{"formula": "amorphous Si3N4 with 4.3 NH2 and 4.3 NH per nm² versus amorphous SiO2 with 4.1 OH per nm²", "case": "initial uptake of MoCl5 with no inhibitor, precursor at 10 Pa", "xc": "transition-state theory on rev-vdW-DF2//r2SCAN+rVV10 (no better than guessing on published processes)", "remark": "this method missed its lab check on sticking probabilities; first steps on ideal surfaces, not a film's selectivity; one patch of a glass that a learned potential made; the slab has a lower form; this approach missed its lab check on selectivity; uptake on Si3N4 may be too high; uptake on SiO2 may be too low", "log10 of the uptake rate ratio of Si3N4 to SiO2 at 250 °C": 2.0, "log10 of the uptake rate ratio of Si3N4 to SiO2 at 400 °C": 2.0}